{"compound": "AlN(0001)-2x2 (clean, with Al adatoms)", "system": "reaction SiH2Cl2(g) → SiH2Cl* + Cl* (dissociative adsorption; SiH2Cl goes to the Al rest atom and Cl to the Al adatom) at an adatom and the nearest rest atom (bare Al and bare Al), 1.00 nm² cell", "method": "HSE06-D3(BJ)//r²SCAN+rVV10", "remark": "not checked against measurements; other bonds change too; the product isn't quite the equation's", "reaction energy ΔE_r with respect to the isolated reactants [eV]": -3.80}
{"compound": "H transfer from CH3OH* to hfac* to form Hhfac* and CH3O* on the Ir(100) surface", "system": "Hhfac: hexafluoroacetylacetone (enol), hfac: hexafluoroacetylacetonate", "method": "optB88-vdW//rev-vdW-DF2", "remark": "not checked against measurements", "reaction energy at infinite separation of the adsorbed species [eV]": -0.32}
{"compound": "hydroxylated monoclinic HfO2(-111), with 2.3 terminal OH and 2.3 bridging OH per nm²", "system": "reaction O-H* + MoCl5 → O-MoCl4* + HCl (first ligand exchange), 1.31 nm² cell", "method": "RPBE//r²SCAN+rVV10", "remark": "not checked against measurements", "E_rxn (separated products vs. separated reactants) [eV]": -0.69, "energy of reaction from isolated reactants to adsorbed products, before any product desorbs [eV]": -0.66, "E_des of the gaseous product [eV]": -0.03}
{"compound": "glassy As2Se3", "system": "reaction As-As + HCl → As-Cl + H-As of one molecule with one As-As bond, mean over 3 typical bonds", "method": "r²SCAN+rVV10", "remark": "this method missed its lab check on reaction energies; a learned potential made the glass; many such bonds gave no path; at some sites the attacked bond doesn't fully break", "energy of reaction from the separated gas molecule and glass, negative when energetically favored [eV]": 0.28}
{"compound": "reaction AlF* → Al* + F* on Al-terminated D023-ZrAl3(110)", "method": "optB88-vdW//rev-vdW-DF2", "remark": "this method puts whole depositions too far uphill", "reaction energy at infinite separation of the adsorbed species [eV]": -0.28}
{"compound": "the reaction CH3* → CH2* + H* on Al-terminated γ-TiAl(110) precovered with 10.2 CH3 per nm²", "system": "1.37 nm² cell", "method": "optB88-vdW//rev-vdW-DF2", "remark": "not checked against measurements; the surface itself rearranges; the layer rearranges into a lower form than its reference; the layer has a lower arrangement that the search missed; may include a further rebuilding of the surface", "reaction energy at infinite separation of the adsorbed species [eV]": -0.92}
{"compound": "the reaction Si2H6* + Cl* → SiH3SiH2* + HCl* on Ni-terminated δ-Ni2Si(100) (axes b < a < c) precovered with 5.7 Cl per nm²", "system": "1.05 nm² cell", "method": "r²SCAN+rVV10//rev-vdW-DF2", "remark": "not checked against measurements; the layer rearranges into a higher form than its reference, and a lower one may exist; it may split as it lands; an adsorbed state may be short-lived; an adsorbate has partly split", "reaction energy at infinite separation of the adsorbed species [eV]": -0.14}
{"compound": "reaction Al(N(CH3)2)2(iPr-amd)* → Al(N(CH3)2)(iPr-amd)* + N(CH3)2* on Al/Cu-terminated θ-CuAl2(101)", "system": "iPr-amd: N,N'-diisopropylacetamidinate", "method": "RPBE//rev-vdW-DF2", "remark": "this method puts whole depositions too far uphill", "reaction energy at infinite separation of the adsorbed species [eV]": -0.83}
{"compound": "reaction Ta((CH3)3CN)(N(CH3)2)2N* + H* → Ta((CH3)3CN)(N(CH3)2)N* + HN(CH3)2* on N-terminated ε-TaN(10-11)", "method": "rev-vdW-DF2", "remark": "this method puts whole depositions too far uphill", "reaction energy at infinite separation of the adsorbed species [eV]": -0.08}
{"compound": "decomposition of adsorbed SiI2 to adsorbed SiI and adsorbed I on silicon-terminated HfSi(210) (indexed with b < c < a)", "method": "optB88-vdW//rev-vdW-DF2", "remark": "not checked against measurements", "reaction energy at infinite separation of the adsorbed species [eV]": -0.12}
{"compound": "otherwise clean Si(001)-2×1 under +1.5% in-plane strain", "system": "reaction SiH2Cl* → SiH2* + Cl* (decomposition of an adsorbed fragment; the group's Cl moves to a surface Si atom that is three or more bonds from its site, and its Si atom bonds to a surface Si atom that is two bonds from its site) at the two atoms of one dimer (Si-SiH2Cl and Si-Cl), 2.44 nm² cell", "method": "rev-vdW-DF2//r²SCAN+rVV10", "remark": "not checked against measurements; the reference surface relaxed to a lower form", "energy of reaction to the product, lowest-energy site found [eV]": -0.65}
{"compound": "elementary step SiH3Cl* → SiH3* + Cl* on NbSi2(10-12) (Si termination) with N(CH3)2 pre-adsorbed at 3.9 per nm²", "system": "1.53 nm² cell", "method": "rev-vdW-DF2", "remark": "not checked against measurements; an adsorbed state may be short-lived; the surface itself rearranges", "reaction energy at infinite separation of the adsorbed species [eV]": -0.75}